Calculated properties

ZnAl4P2Se4 in C222
functional: r²SCAN
bulk modulus: 57 GPa

Ga1 Li1 O4 Zn2 in I4̄, no. 82
functional: HSE
computed least direct gap: 3.61 eV
computed band gap with spin-orbit coupling: 3.61 eV
density: 4.98 g/cm³
energy above competing phases: 16 meV/atom